Within r2SCAN+rVV10, Mg2ZrBr6 (P3m1, #156) is found to have a calculated density of 4.44 g/cm3, an energy above the lowest-energy combination of other phases of 20 meV per atom and a cohesive energy of 3.68 eV per atom.
CaTmNiGe3 (P6/mmm, #191) (NSP calculation) was studied in DFT-r2SCAN, where its calculated density equals 6.76 g/cm3 and its Fermi-level density of states equals 0.40 per eV per atom.
CuBe2AlSe4 (I-4) was studied in DFT-r2SCAN, where its calculated density equals 4.57 g/cm3 and its cohesive energy equals 3.98 eV per atom.
LaIr3B2 (P6/mmm, #191) was studied in DFT-PBE, where its calculated density equals 14.51 g/cm3, its energy above the lowest-energy combination of other phases equals 23 meV per atom, its cohesive energy equals 7.09 eV per atom and its Fermi-level density of states equals 0.36 per eV per atom.
Be5O2N2 (P-4m2, #115) was studied in DFT-PBE, where its calculated density equals 2.78 g/cm3, its energy above the lowest-energy combination of other phases equals 102 meV per atom and its cohesive energy equals 5.64 eV per atom.
MgBe2H6 (Ibam, #72) was studied in DFT-r2SCAN, where its calculated density equals 0.93 g/cm3, its energy above the lowest-energy combination of other phases equals 22 meV per atom and its cohesive energy equals 2.72 eV per atom.
EuBi2O4Cl (P4/mmm, #123) was studied in r2SCAN+rVV10, where its calculated density equals 8.29 g/cm3, its energy above the lowest-energy combination of other phases equals -92 meV per atom and its cohesive energy equals 4.62 eV per atom.
Within DFT-r2SCAN, Cs4Na2Ir2O9 (Fmmm, #69) is found to have a calculated density of 5.36 g/cm3, a cohesive energy of 3.84 eV per atom and a Fermi-level density of states of 0.57 per eV per atom.
PtCOCl2 (P-1, #2) was studied in r2SCAN+D4, where its calculated density equals 4.48 g/cm3 and its energy above the lowest-energy combination of other phases equals 53 meV per atom.
Within r2SCAN+rVV10, LiAs2O3Cl (P6mm, #183) is found to have a calculated density of 3.57 g/cm3, an energy above the lowest-energy combination of other phases of 38 meV per atom and a cohesive energy of 4.01 eV per atom.
Within DFT-PBE, NiMnF6 (R-3, #148) is found to have a calculated density of 3.89 g/cm3, an energy above the lowest-energy combination of other phases of -62 meV per atom and a cohesive energy of 4.07 eV per atom.
Mn2BeB2 (Cmmm) was studied in DFT-r2SCAN, where its calculated density equals 5.53 g/cm3 and its Fermi-level density of states equals 0.42 per eV per atom.
Within DFT-r2SCAN, Fe5Ti3O12 (P1, #1) is found to have a calculated density of 4.98 g/cm3, an energy above the lowest-energy combination of other phases of 22 meV per atom and a cohesive energy of 5.91 eV per atom.
VO (Pmmn, #59) was studied in r2SCAN+rVV10, where its calculated density equals 5.78 g/cm3 and its cohesive energy equals 6.17 eV per atom. In the lab, VO (cubic, Fm-3m) shows a cohesive energy of 6.1555 eV per atom (0 K). In the lab, VO (rock-salt, Fm-3m) shows a density of 5.55 g/cm³ (298 K, highly defective lattice with vacancies, pyknometry).
MnF3 (C2221) was studied in r2SCAN+U, where its calculated density equals 3.96 g/cm3 and its energy above the lowest-energy combination of other phases equals 30 meV per atom. When MnF3 (triclinic, distorted rhombohedral, P-1) is measured, the density is 3.66 g/cm³ (powder, X-ray diffraction).
Within r2SCAN+rVV10, Tl4SnSe3 (I4/mcm, #140) is found to have a calculated density of 8.77 g/cm3, an energy above the lowest-energy combination of other phases of 34 meV per atom, a cohesive energy of 3.03 eV per atom and a Fermi-level density of states of 0.00 per eV per atom. Measurements on Tl4SnSe3 (tetragonal, P4/ncc) find a density of 8.25 g/cm³ (experimental density).
Ni2CuSb (Fm-3m, #225) was studied in DFT-r2SCAN, where its calculated density equals 9.67 g/cm3, its energy above the lowest-energy combination of other phases equals 67 meV per atom, its cohesive energy equals 4.00 eV per atom and its Fermi-level density of states equals 0.47 per eV per atom.
Within DFT-PBE, Ta2NbSiB (Cmmm) is found to have a calculated density of 11.43 g/cm3, an energy above the lowest-energy combination of other phases of 89 meV per atom, a cohesive energy of 7.43 eV per atom and a Fermi-level density of states of 0.33 per eV per atom.
Within r2SCAN+U, Ba2Fe3O7 (R3m) is found to have a calculated density of 4.10 g/cm3 and an energy above the lowest-energy combination of other phases of 63 meV per atom.
Within DFT-PBE, CaNiSi2 (Cmcm, #63) is found to have a calculated density of 3.79 g/cm3, an energy above the lowest-energy combination of other phases of -28 meV per atom, a cohesive energy of 4.54 eV per atom and a Fermi-level density of states of 0.41 per eV per atom.
BaMn3S4 (P2/c, #13) was studied in DFT-PBE, where its calculated density equals 3.67 g/cm3, its energy above the lowest-energy combination of other phases equals -4 meV per atom and its cohesive energy equals 4.29 eV per atom.
GeS2 (Pm, #6) was studied in DFT-PBE, where its calculated density equals 2.84 g/cm3, its energy above the lowest-energy combination of other phases equals 95 meV per atom, its cohesive energy equals 3.53 eV per atom and its Fermi-level density of states equals 0.05 per eV per atom. In experiments on GeS2 (orthorhombic, Fdd2), the density is 3.01 g/cm³ (298 K). In experiments on GeS2 (phase not stated), the cohesive energy is 3.63 eV per atom (heats of formation).
Within DFT-r2SCAN, Zr5FeAl2 (I4/mcm) is found to have a calculated density of 5.82 g/cm3, an energy above the lowest-energy combination of other phases of 76 meV per atom, a cohesive energy of 5.30 eV per atom and a Fermi-level density of states of 0.85 per eV per atom.
Within DFT-r2SCAN, Er2HgSb2 (P4/nmm) (no spin) is found to have a calculated density of 9.23 g/cm3 and a Fermi-level density of states of 0.221 per eV per atom.
Cu2IBr (I-42d) was studied in r2SCAN+rVV10, where its calculated density equals 5.68 g/cm3 and its cohesive energy equals 3.03 eV per atom.
Within r2SCAN+U, SrHf(BO3)2 (R-3, #148) is found to have a calculated density of 5.25 g/cm3 and an energy above the lowest-energy combination of other phases of -19 meV per atom.
Within r2SCAN+U, Na2MnCl4 (Pbam, #55) is found to have a calculated density of 2.55 g/cm3 and an energy above the lowest-energy combination of other phases of 6 meV per atom. In experiments on Na2MnCl4 (Pbam), the density is 2.53 g/cm³ (Sr2PbO4 type, single crystal, flotation in toluene).
RbGaRu2O6 (P21/m, #11) was studied in r2SCAN+rVV10, where its calculated density equals 5.01 g/cm3, its energy above the lowest-energy combination of other phases equals 85 meV per atom, its cohesive energy equals 4.91 eV per atom and its Fermi-level density of states equals 0.22 per eV per atom.
Within r2SCAN+rVV10, NaLaSe2 (R-3m, #166) is found to have a calculated density of 4.74 g/cm3, an energy above the lowest-energy combination of other phases of -44 meV per atom and a cohesive energy of 4.70 eV per atom.
ZrO2 (Cmcm, #63) was studied in DFT-PBE, where its calculated density equals 2.66 g/cm3, its energy above the lowest-energy combination of other phases equals 202 meV per atom and its cohesive energy equals 7.37 eV per atom. As measured, ZrO2 (monoclinic, P21/c) has a density of 5.7 g/cm³ (given as specific gravity). As measured, ZrO2 (phase not stated) has a cohesive energy of 7.7 eV per atom (heat of atomization, solid oxide).
La4NiSb2As2 (P63/mmc, #194) was studied in DFT-r2SCAN, where its calculated density equals 6.43 g/cm3, its energy above the lowest-energy combination of other phases equals 32 meV per atom, its cohesive energy equals 4.93 eV per atom and its Fermi-level density of states equals 0.20 per eV per atom.
HgSi2S5 (I-4, #82) was studied in DFT-PBE, where its calculated density equals 1.91 g/cm3, its energy above the lowest-energy combination of other phases equals 13 meV per atom and its cohesive energy equals 3.61 eV per atom.